Formula  Symmetry  System  Method  Remark  Result
VPtSi  F-43m, cubic  (110)-oriented surface, film 8.2 angstroms in thickness  RPBE  -  DOS near E$_{F}$ (about ±0.2 eV) 0.704 states/eV per atom; spin polarization ratio near the Fermi energy 36.52 %; maximum local spin moment 2.234 Bohr magnetons
NaAlGe  P4/nmm  (100) surface, 6.2 Å film  r2SCAN  -  DOS near E$_{F}$ (about ±0.2 eV) 0.261 states/eV per atom
Fe$_{4}$Co  I4/m, tetragonal  (110)-oriented surface, film 13.3 angstroms in thickness  PBEsol  -  DOS near E$_{F}$ (about ±0.2 eV) 0.806 states/eV per atom; spin polarization ratio near the Fermi energy -23.57 %; maximum local spin moment 2.929 Bohr magnetons
MoGe  P6/mmm, hexagonal  (10-10)-oriented surface, film 6.2 angstroms in thickness  LDA  -  DOS near E$_{F}$ (about ±0.2 eV) 0.795 states/eV per atom
W$_{2}$Ni  I4/mmm, tetragonal  (100)-oriented surface, film 8.0 angstroms in thickness  PBEsol  -  DOS near E$_{F}$ (about ±0.2 eV) 0.874 states/eV per atom
VRh$_{2}$Sn  I4/mmm, tetragonal  (100)-oriented surface, film 8.0 angstroms in thickness  PBEsol  -  DOS near E$_{F}$ (about ±0.2 eV) 1.103 states/eV per atom; spin polarization ratio near the Fermi energy 19.32 %; maximum local spin moment 1.786 Bohr magnetons
Zr2Fe  I4/mcm  -  LDA  -  DOS near E$_{F}$ (about ±0.2 eV) 1.014 states/eV per atom
monoclinic Nb$_{6}$C$_{5}$  C2/m, monoclinic  (110)-oriented surface, film 13.5 angstroms in thickness  PBEsol  -  DOS near E$_{F}$ (about ±0.2 eV) 0.433 states/eV per atom
SrLaPd$_{4}$As$_{4}$  C2/m, monoclinic  (010)-oriented surface, film 4.3 angstroms in thickness  PBE  -  DOS near E$_{F}$ (about ±0.2 eV) 0.405 states/eV per atom
HfTi$_{2}$N$_{3}$  P-3m1, trigonal  (10-10)-oriented surface, film 10.6 angstroms in thickness  r2SCAN+SOC  -  DOS near E$_{F}$ (about ±0.2 eV) 0.426 states/eV per atom
TiMoN  Imma, orthorhombic  (100)-oriented surface, film 8.3 angstroms in thickness  r2SCAN  -  DOS near E$_{F}$ (about ±0.2 eV) 0.596 states/eV per atom
hexagonal close-packed Lu  -  (0001)-oriented surface, film 13.4 angstroms in thickness  r2SCAN+D3(BJ)  -  DOS near E$_{F}$ (about ±0.2 eV) 2.169 states/eV per atom
LiAuAsCl  Pmmn, orthorhombic  (010)-oriented surface, film 11.9 angstroms in thickness  r2SCAN+SOC  -  DOS near E$_{F}$ (about ±0.2 eV) 0.199 states/eV per atom
AuGa  -  (001) slab, ~9 Å thick, outermost Ga replaced by In  rev-vdW-DF2  doubtful  DOS near E$_{F}$ (about ±0.2 eV) 0.382 states/eV per atom
WC-type NbN  -  (11-20)-oriented surface, film 5.8 angstroms in thickness  PW91  -  DOS near E$_{F}$ (about ±0.2 eV) 0.578 states/eV per atom
Ta$_{2}$NbGe$_{3}$Si$_{3}$  C2, monoclinic  (001)-oriented surface, film 6.7 angstroms in thickness  PBEsol  -  DOS near E$_{F}$ (about ±0.2 eV) 0.770 states/eV per atom
Co2PBr  P-6m2  (11-20) surface, 6.5 Å film  PBEsol  -  DOS near E$_{F}$ (about ±0.2 eV) 0.971 states/eV per atom
AuSb$_{2}$  Pa-3, cubic  (001)-oriented surface, film 10.2 angstroms in thickness  r2SCAN  -  DOS near E$_{F}$ (about ±0.2 eV) 0.370 states/eV per atom
RhPt  P4/mmm, tetragonal  (110)-oriented surface, film 5.8 angstroms in thickness  PBE  -  DOS near E$_{F}$ (about ±0.2 eV) 1.805 states/eV per atom
orthorhombic PtSi  Pnma, orthorhombic  -  r2SCAN  -  DOS near E$_{F}$ (about ±0.2 eV) 0.228 states/eV per atom
Fe$_{2}$AsI  P4mm, tetragonal  atomically thin sheet, 2 layers thick  rev-vdW-DF2  -  DOS near E$_{F}$ (about ±0.2 eV) 0.673 states/eV per atom; spin polarization ratio near the Fermi energy 7.49 %; maximum local spin moment 2.358 Bohr magnetons
ZrN  -  (10-10) slab, ~11 Å thick, outermost N replaced by C  PBEsol  -  DOS near E$_{F}$ (about ±0.2 eV) 0.377 states/eV per atom
rock-salt ScP  Fm-3m  (001) surface, 10.6 Å film  PBE  -  DOS near E$_{F}$ (about ±0.2 eV) 0.119 states/eV per atom
NiS  Fm-3m, cubic  (110)-oriented surface, film 13.2 angstroms in thickness  LDA  -  DOS near E$_{F}$ (about ±0.2 eV) 0.804 states/eV per atom
PtPdGeSi  Pmc2$_{1}$, orthorhombic  (010)-oriented surface, film 6.2 angstroms in thickness  PBE  -  DOS near E$_{F}$ (about ±0.2 eV) 0.531 states/eV per atom
ordered Si$_{0.5}$Ge$_{0.5}$  Iba2, orthorhombic  -  r2SCAN  doubtful  DOS near E$_{F}$ (about ±0.2 eV) 0.089 states/eV per atom
ordered W$_{0.5}$Mo$_{0.5}$Si$_{2}$  C2/m, monoclinic  (100)-oriented surface, film 8.1 angstroms in thickness  PBEsol  -  DOS near E$_{F}$ (about ±0.2 eV) 0.537 states/eV per atom
hexagonal WN  P-6m2, hexagonal  (11-20)-oriented surface, film 5.7 angstroms in thickness  PW91  -  DOS near E$_{F}$ (about ±0.2 eV) 0.322 states/eV per atom
IrAl$_{3}$  Pm-3m, cubic  (111)-oriented surface, film 6.7 angstroms in thickness  revPBE  doubtful: the k-mesh, or the interpolation on it, may be too coarse  DOS near E$_{F}$ (about ±0.2 eV) 0.425 states/eV per atom
ε-Cu3Sn  Pmmn  (100) surface, 6.4 Å film  r2SCAN+rVV10  -  DOS near E$_{F}$ (about ±0.2 eV) 0.358 states/eV per atom
VSSe  P6$_{3}$mc, hexagonal  -  PW91  -  DOS near E$_{F}$ (about ±0.2 eV) 0.787 states/eV per atom
WRu  R-3m, rhombohedral  -  r2SCAN+SOC  -  DOS near E$_{F}$ (about ±0.2 eV) 0.858 states/eV per atom; average v$_{F}$ 5.724 10⁵ m/s